Simulation summary

| compound | symmetry | system | method | remark | relative energy per 18-atom cell (above its spin state with moments of up to 0.79 μB that sum to 1.5 μB) [eV] |
|---|---|---|---|---|---|
| titanium (Ti) | #194 | free-standing 1.16 nm diameter [2-1-10] nanowire, 18 atoms per repeat, in a competing spin state with moments of up to 0.79 μB that sum to 1.44 μB | PBEsol on rescaled r²SCAN geometries | partly reconstructed from the ideal cut; a lower magnetic state may have been missed | -0.001 |